## Ca2BaPAs (#99)
PBEsol results
bulk modulus: 30 GPa

## silicon carbide (#156)
rVV10 results
electronic density of states near the Fermi level (within about 0.2 eV): 0.234 states/eV per atom

## MgZn4O5 (R-3m), +3.38% shear strain between [0001] and [11-20]
rigid-ion Morse (force field) results
strain energy Es: 3.470 meV/atom
shear stress τ: 3.603 GPa

## PbSiBi2 (#160)
PBE results
electronic density of states near the Fermi level (within about 0.2 eV): 0.405 states/eV per atom